Simulation summary

At the DFT-PBEsol level, TlTeS (space group P1, #1) shows a polycrystalline shear wave velocity of 1.306 km/s and an elastic-constant Debye temperature T_D of 140.8 K.